MeOH adsorbed on bare Ru(0001), coverage 0.99 per nm², intact; r2SCAN+rVV10; shortest bond from adsorbate O to surface Ru 2.23 Å; largest change in C-O bond length on adsorption 0.022 Å; largest change in O-H bond length on adsorption 0.008 Å; largest change in C-H bond length on adsorption -0.006 Å